vacant O site in a stack of (010)-oriented monoclinic HfO2 between TiN(001) contacts with 3.7×10¹⁴ more O atoms per cm² (4.7 angstrom from the electrode's outer atomic plane at interface no. 1, inside monoclinic HfO2, bonding partners 3 Hf, 9.4×10¹³ per square centimetre) was studied in HSE06 (remark: one site in one model; the charge is unsure), where its charge state at the electrode's Fermi level equals 2 e. Within LAK, La occupying one Hf site in a monoclinic HfO2(010) stack with Mo(110) top and bottom electrodes and extra O at an areal density of 5.6 nm⁻² (8.0 angstrom from the electrode's outer atomic plane at interface no. 1, inside monoclinic HfO2, bonding partners 7 O, 9.4×10¹³ per square centimetre) (remark: one site in one model) is found to have a charge state at the electrode's Fermi level of -1 e, a number of Bader electrons that the electrode gains from the defect of -0.40 and a Bader charge of the La atom of 2.17 e. Within r2SCAN, an O vacancy in a stack of amorphous HfO2 and amorphous SiO2 between TiN(001) electrodes with 1.7 more O per nm² (9.0 Å from the electrode's outer plane at interface 2 (with the amorphous SiO2) and 1.8 Å from the boundary between the oxides, in the amorphous SiO2, at a site bonded to 2 Si, 8.6×10¹³ per cm²) (remark: one site in one model; only metastable here) is found to have a charge state at the electrode's Fermi level of 0.00 e, a number of Bader electrons that the electrode gains from the defect of -0.01 and a shortest distance across the vacancy, Si-Si of 2.43 Å. V_O in the a-HfO2/W(110) stack (two W(110) electrodes, O excess of 6.2 nm⁻²) (distance to the outermost electrode plane 5.7 Å, interface 1, in am-HfO2, coordination 4 Hf, sheet density 8.8×10¹³ cm⁻²) was studied in r2SCAN (remark: one site in one model; includes another atom's leaving its site; the charge is unsure), where its charge state at the electrode's Fermi level equals 2 e. Within HSE06, oxygen vacancy in Pt(111)/a-HfO2/Pt(111) stack (distance to the outermost electrode plane 7.5 Å, interface 1, in am-HfO2, coordination 4 Hf, sheet density 9.9×10¹³ cm⁻²) (remark: one site in one model; the defect moves or rebonds away from this site; includes another atom's leaving its site; run without spin) is found to have a charge state at the electrode's Fermi level of 2 e, a number of Bader electrons that the electrode gains from the defect of 0.86 and a shortest distance across the vacancy, Hf-Hf of 3.19 Å. F on O's site in a stack of amorphous SiO2 between Ru(0001) electrodes with 1.1 more O per nm² (10.4 Å from the electrode's outer plane at interface 1, in the amorphous SiO2, at a site bonded to 2 Si, 10.5×10¹³ per cm²) was studied in HSE06 (remark: one site in one model; the defect moves or rebonds away from this site; another charge is nearly as low; includes a false magnetism of the electrode), where its charge state at the electrode's Fermi level equals 1 e, its number of Bader electrons that the electrode gains from the defect equals 0.57, its length of the F atom's shortest bond, to Si equals 1.71 Å and its Bader charge of the F atom equals -0.89 e. Within LAK, vacant O site in a stack of (010)-oriented monoclinic ZrO2 between TiN(001) contacts with 5.5×10¹⁴ more O atoms per cm² (9.4 angstrom from the electrode's outer atomic plane at interface no. 2, inside monoclinic ZrO2, bonding partners 3 Zr, 9.2×10¹³ per square centimetre) (remark: one site in one model; another charge is nearly as low) is found to have a charge state at the electrode's Fermi level of 1 e and a number of Bader electrons that the electrode gains from the defect of 0.37. Within HSE06, La substituting for Hf in a Ti3AlC(001)/monoclinic HfO2(001)/Ti3AlC(001) stack (5.3 angstrom from the electrode's outer atomic plane at interface no. 1, inside monoclinic HfO2, bonding partners 7 O, 7.5×10¹³ per square centimetre) (remark: one site in one model; run without spin) is found to have a charge state at the electrode's Fermi level of -1 e, a number of Bader electrons that the electrode gains from the defect of -0.20, a length of the La atom's shortest bond, to O of 2.23 Å and a Bader charge of the La atom of 2.18 e. Within r2SCAN, Al substituting for Hf in an orthorhombic Hf0.5Zr0.5O2 capacitor with TiN(111) electrodes and 5.6 additional O atoms per nm² (o-phase Hf0.5Zr0.5O2, distance to outer electrode plane 7.8 Å (interface 1), site CN = 7 (O), 6.3×10¹³ cm⁻²) (remark: one site in one model; the oxide holds a little charge at the Fermi level) is found to have a charge state at the electrode's Fermi level of -1 e.